Computed values

Compound & Case & Functional & Remark & Result \\
\hline
non-crystalline In–Ga–Zn oxide with [In]:[Ga]:[Zn] = 1:1:2 & O atom (bonded to 4 In; 3.52 Å from the defect) at an O vacancy holding two H (charge +2; as one H on metal and a hydroxyl; the missing O was bonded to 2 In and 2 Zn; nearest metals Zn at 1.8 Å, In at 2.1 Å, In at 2.4 Å, Zn at 3.0 Å and Ga at 3.4 Å) & r²SCAN & such values missed their lab check; a learned potential made the glass & ¹⁷O quadrupole coupling constant (C_Q) -1.90 MHz; quadrupolar asymmetry parameter ηQ 0.69 \\
a-InGaZnO4 (cooling rate 3 K/ps) & O atom (bonded to 3 In and 1 Zn; 3.39 Å from the defect) at an O vacancy holding two H (charge 0; as two H on metals; the missing O was bonded to 1 In, 1 Ga and 2 Zn; nearest metals Ga at 1.9 Å, Zn at 2.2 Å, In at 2.4 Å, Zn at 2.5 Å and Ga at 3.5 Å) & r²SCAN & such values missed their lab check; a learned potential made the glass & ¹⁷O quadrupole coupling constant (C_Q) 2.36 MHz; quadrupolar asymmetry parameter ηQ 0.84 \\
amorphous In-Ga-Zn oxide (In:Ga:Zn = 2:1:3) & O atom (bonded to 2 In and 1 Zn; 3.09 Å from the defect) at interstitial H (charge -1; as H on metal; nearest metals Zn at 1.6 Å, Zn at 1.9 Å, Zn at 2.1 Å, Zn at 2.3 Å and Zn at 3.0 Å) & LAK on r2SCAN geometries & such values missed their lab check; a learned potential made the glass; usually not the lowest form at this charge & ¹⁷O quadrupole coupling constant (C_Q) 3.78 MHz \\
non-crystalline In2O3 & O atom (bonded to 4 In at 2.06 to 2.27 Å), quenched structure 3, no defects & HSE06 on r2SCAN geometries & such values missed their lab check; a learned potential made the glass & ¹⁷O quadrupole coupling constant (C_Q) 2.53 MHz \\
a-InGaO (In:Ga = 1:2) & O atom (bonded to 2 In and 2 Ga; 3.08 Å from the defect) at an O vacancy holding one H (charge +1; as H on metal; the missing O was bonded to 2 In and 1 Ga; nearest metals Ga at 1.9 Å, In at 2.2 Å, In at 2.4 Å, Ga at 3.0 Å and Ga at 3.4 Å) & r²SCAN & such values missed their lab check; a learned potential made the glass & ¹⁷O quadrupole coupling constant (C_Q) -2.21 MHz; quadrupolar asymmetry parameter ηQ 0.14 \\
non-crystalline In–Ga–Zn oxide with [In]:[Ga]:[Zn] = 4:2:3 & O atom (bonded to 1 In, 1 Ga and 2 Zn; 3.00 Å from the defect) at an O vacancy (charge +2; the missing O was bonded to 1 In, 1 Ga and 1 Zn; nearest metals Zn at 2.0 Å, Ga at 2.5 Å, In at 2.5 Å, Zn at 3.2 Å and Ga at 3.6 Å) & LAK on r2SCAN geometries & such values missed their lab check; a learned potential made the glass & ¹⁷O quadrupole coupling constant (C_Q) -2.12 MHz \\
amorphous In-Ga-Zn oxide (In:Ga:Zn = 4:1:1) & O atom (bonded to 2 In and 2 Ga; 3.95 Å from the defect) at an O vacancy (charge +2; the missing O was bonded to 3 In and 1 Ga; nearest metals In at 2.2 Å, Ga at 2.2 Å, In at 2.4 Å, In at 2.7 Å and Zn at 3.0 Å) & LAK on r2SCAN geometries & such values missed their lab check; a learned potential made the glass; includes a lasting rearrangement of the glass & ¹⁷O quadrupole coupling constant (C_Q) 3.94 MHz \\
non-crystalline In–Ga–Zn oxide with [In]:[Ga]:[Zn] = 1:3:2 & O atom (bonded to 1 In, 1 Ga and 1 Zn; 1.85 Å from the defect) at interstitial H (charge -1; as a hydroxyl; nearest metals Zn at 2.5 Å, In at 2.7 Å, Ga at 2.8 Å, In at 2.8 Å and In at 3.0 Å) & LAK on r2SCAN geometries & such values missed their lab check; a learned potential made the glass; metals trap two of the electrons, and in HSE06 such forms are almost never as stable as charge +1; includes a lasting rearrangement of the glass & ¹⁷O quadrupole coupling constant (C_Q) 3.25 MHz \\
non-crystalline In–Ga–Zn oxide with [In]:[Ga]:[Zn] = 3:1:1 & O atom (bonded to 2 In and 1 Zn; 3.33 Å from the defect) at an O vacancy holding two H (charge +2; as one H on metal and a hydroxyl; the missing O was bonded to 3 In; nearest metals In at 1.8 Å, In at 2.5 Å, In at 2.7 Å, Zn at 3.3 Å and In at 3.5 Å) & LAK on r2SCAN geometries & such values missed their lab check; a learned potential made the glass & ¹⁷O quadrupole coupling constant (C_Q) -4.19 MHz \\
non-crystalline In–Ga–Zn oxide with [In]:[Ga]:[Zn] = 3:1:2 & O atom (bonded to 3 In; 3.12 Å from the defect) at an O vacancy (charge 0; the missing O was bonded to 2 In and 1 Ga; nearest metals In at 1.7 Å, In at 1.9 Å, Ga at 2.3 Å, In at 3.3 Å and In at 3.7 Å) & r²SCAN & such values missed their lab check; a learned potential made the glass; it may ionize in a larger cell & ¹⁷O quadrupole coupling constant (C_Q) 6.19 MHz; quadrupolar asymmetry parameter ηQ 0.50 \\
a-InZnO (In:Zn = 5:1) & O atom (bonded to 3 In; 3.50 Å from the defect) at an O vacancy holding one H (charge +1; as H on metal; the missing O was bonded to 3 In and 1 Zn; nearest metals In at 2.0 Å, Zn at 2.5 Å, In at 2.6 Å, In at 2.8 Å and In at 3.0 Å) & LAK on r2SCAN geometries & such values missed their lab check; a learned potential made the glass & ¹⁷O quadrupole coupling constant (C_Q) 3.83 MHz \\
amorphous In-Zn oxide (In:Zn = 1:2) & O atom (bonded to 3 In and 1 Zn at 2.04 to 2.33 Å), defect-free, quenched sample 2 & r²SCAN & such values missed their lab check; a learned potential made the glass & ¹⁷O quadrupole coupling constant (C_Q) -0.89 MHz; quadrupolar asymmetry parameter ηQ 0.20 \\
non-crystalline In–Ga–Zn oxide with [In]:[Ga]:[Zn] = 5:1:6 & O atom (bonded to 2 In and 2 Zn; 3.31 Å from the defect) at interstitial H (charge +1; as a hydroxyl; nearest metals In at 2.5 Å, In at 2.7 Å, In at 2.7 Å, Zn at 2.8 Å and Zn at 3.0 Å) & HSE06 on r2SCAN geometries & such values missed their lab check; a learned potential made the glass; the sign means little, as η is near 1 & ¹⁷O quadrupole coupling constant (C_Q) 2.02 MHz \\
amorphous In-Zn oxide (In:Zn = 1:3) & O atom (bonded to 4 Zn; 3.24 Å from the defect) at an O vacancy holding one H (charge +1; as H on metal; the missing O was bonded to 2 In and 1 Zn; nearest metals Zn at 1.8 Å, In at 2.1 Å, Zn at 2.7 Å, In at 2.7 Å and Zn at 2.9 Å) & HSE06 on r2SCAN geometries & such values missed their lab check; a learned potential made the glass; includes a lasting rearrangement of the glass & ¹⁷O quadrupole coupling constant (C_Q) -2.58 MHz \\
non-crystalline In–Ga–Zn oxide with [In]:[Ga]:[Zn] = 1:2:1 & O atom (bonded to 3 Ga and 1 Zn; 2.93 Å from the defect) at an O vacancy (charge 0; the missing O was bonded to 1 In and 2 Ga; nearest metals Ga at 1.4 Å, In at 1.7 Å, Ga at 2.9 Å, Zn at 3.3 Å and Ga at 3.4 Å) & r²SCAN & such values missed their lab check; a learned potential made the glass & ¹⁷O quadrupole coupling constant (C_Q) 2.88 MHz; quadrupolar asymmetry parameter ηQ 0.79 \\
amorphous In-Ga-Zn oxide (In:Ga:Zn = 2:1:2) & O atom (bonded to 2 In and 1 Ga; 3.15 Å from the defect) at an O vacancy (charge +2; the missing O was bonded to 2 In, 1 Ga and 1 Zn; nearest metals Zn at 2.0 Å, Ga at 2.4 Å, In at 2.4 Å, In at 2.4 Å and Zn at 3.2 Å) & LAK on r2SCAN geometries & such values missed their lab check; a learned potential made the glass; includes a lasting rearrangement of the glass & ¹⁷O quadrupole coupling constant (C_Q) 4.94 MHz \\
non-crystalline In–Ga–Zn oxide with [In]:[Ga]:[Zn] = 2:3:1 & O atom (bonded to 3 Ga; 3.72 Å from the defect) at interstitial H (charge -1; as H on metal; nearest metals Ga at 1.6 Å, In at 2.2 Å, Ga at 3.0 Å, Zn at 3.0 Å and Ga at 3.3 Å) & HSE06 on r2SCAN geometries & such values missed their lab check; a learned potential made the glass; usually not the lowest form at this charge; includes a lasting rearrangement of the glass & ¹⁷O quadrupole coupling constant (C_Q) 5.65 MHz \\
a-InGaO (In:Ga = 3:1) & O atom (bonded to 3 In; 2.81 Å from the defect) at interstitial H (charge +1; as a hydroxyl; nearest metals In at 2.5 Å, In at 2.7 Å, In at 2.7 Å, In at 2.9 Å and In at 3.0 Å) & LAK on r2SCAN geometries & such values missed their lab check; a learned potential made the glass; includes a lasting rearrangement of the glass; the sign means little, as η is near 1 & ¹⁷O quadrupole coupling constant (C_Q) -3.81 MHz \\
non-crystalline In–Ga–Zn oxide with [In]:[Ga]:[Zn] = 1:1:4 & O atom (bonded to 1 Ga and 3 Zn; 2.87 Å from the defect) at an O vacancy holding one H (charge -1; as H on metal; the missing O was bonded to 1 In and 3 Zn; nearest metals Zn at 1.6 Å, Zn at 1.8 Å, In at 2.0 Å, Zn at 2.1 Å and Zn at 3.5 Å) & LAK on r2SCAN geometries & such values missed their lab check; a learned potential made the glass; it may ionize in a larger cell; metals trap two of the electrons, and in HSE06 such forms are almost never as stable as charge +1 & ¹⁷O quadrupole coupling constant (C_Q) -2.68 MHz \\
a-GaZnO (Ga:Zn = 1:2) & O atom (bonded to 1 Ga and 3 Zn; 3.49 Å from the defect) at interstitial H (charge -1; as a hydroxyl; nearest metals Zn at 2.3 Å, Zn at 2.4 Å, Ga at 2.6 Å, Ga at 2.6 Å and Ga at 2.9 Å) & HSE06 on r2SCAN geometries & such values missed their lab check; a learned potential made the glass; metals trap two of the electrons, and in HSE06 such forms are almost never as stable as charge +1; the sign means little, as η is near 1 & ¹⁷O quadrupole coupling constant (C_Q) -3.01 MHz \\
a-InGaO (In:Ga = 1:1) & O atom (bonded to 4 In at 2.11 to 2.47 Å), quenched structure 1, no defects & LAK on r2SCAN geometries & such values missed their lab check; a learned potential made the glass & ¹⁷O quadrupole coupling constant (C_Q) -1.25 MHz \\
non-crystalline Ga2O3 & O atom (bonded to 4 Ga; 3.31 Å from the defect) at interstitial H (charge -1; as H on metal; nearest metals Ga at 1.6 Å, Ga at 2.8 Å, Ga at 2.9 Å, Ga at 3.0 Å and Ga at 3.2 Å) & LAK on r2SCAN geometries & such values missed their lab check; a learned potential made the glass; usually not the lowest form at this charge & ¹⁷O quadrupole coupling constant (C_Q) 2.50 MHz \\
non-crystalline In–Ga–Zn oxide with [In]:[Ga]:[Zn] = 2:1:1 & O atom (bonded to 2 In, 1 Ga and 1 Zn; 4.00 Å from the defect) at interstitial H (charge -1; as H on metal; nearest metals In at 1.7 Å, In at 2.1 Å, Zn at 2.5 Å, In at 3.2 Å and In at 3.4 Å) & r²SCAN & such values missed their lab check; a learned potential made the glass; usually not the lowest form at this charge; includes a lasting rearrangement of the glass & ¹⁷O quadrupole coupling constant (C_Q) 2.02 MHz; quadrupolar asymmetry parameter ηQ 0.64 \\
non-crystalline In–Ga–Zn oxide with [In]:[Ga]:[Zn] = 2:2:1 & O atom (bonded to 2 Ga and 1 Zn; 3.62 Å from the defect) at interstitial H (charge -1; as H on metal; nearest metals In at 1.7 Å, Ga at 2.5 Å, Ga at 2.6 Å, Ga at 3.3 Å and Ga at 3.3 Å) & r²SCAN & such values missed their lab check; a learned potential made the glass; the structure isn't a minimum in HSE06; usually not the lowest form at this charge & ¹⁷O quadrupole coupling constant (C_Q) 5.54 MHz; quadrupolar asymmetry parameter ηQ 0.25 \\
a-InZnO (In:Zn = 1:1) & O atom (bonded to 1 In and 3 Zn; 3.24 Å from the defect) at an O vacancy (charge 0; the missing O was bonded to 1 In and 3 Zn; nearest metals In at 1.7 Å, Zn at 1.7 Å, Zn at 1.7 Å, Zn at 2.6 Å and Zn at 3.3 Å) & r²SCAN & such values missed their lab check; a learned potential made the glass & ¹⁷O quadrupole coupling constant (C_Q) 1.61 MHz; quadrupolar asymmetry parameter ηQ 0.38 \\
non-crystalline In–Ga–Zn oxide with [In]:[Ga]:[Zn] = 1:3:6 & O atom (bonded to 2 Ga and 2 Zn; 3.00 Å from the defect) at an O vacancy holding one H (charge +1; as H on metal; the missing O was bonded to 1 In and 2 Zn; nearest metals Zn at 1.9 Å, In at 2.1 Å, Zn at 2.4 Å, Zn at 3.0 Å and Zn at 3.0 Å) & HSE06 on r2SCAN geometries & such values missed their lab check; a learned potential made the glass & ¹⁷O quadrupole coupling constant (C_Q) -2.07 MHz \\
amorphous In-Ga-Zn oxide (In:Ga:Zn = 10:1:1) & O atom (bonded to 4 In; 2.92 Å from the defect) (the higher in coupling of 2 such) at an O vacancy holding two H (charge +2; as one H on metal and a hydroxyl; the missing O was bonded to 4 In; nearest metals In at 2.1 Å, In at 2.2 Å, In at 2.3 Å, In at 2.3 Å and In at 3.4 Å) & HSE06 on r2SCAN geometries & such values missed their lab check; a learned potential made the glass & ¹⁷O quadrupole coupling constant (C_Q) 2.01 MHz \\